DFT results

formula; space group; theory; result
Ba2La2MnO6; No. 139; r2SCAN; max. atomic spin moment ms 3.942 Bohr magnetons
Pb2BiNbO6; No. 123; r2SCAN+rVV10; DOS at EF 0.192 states/eV per atom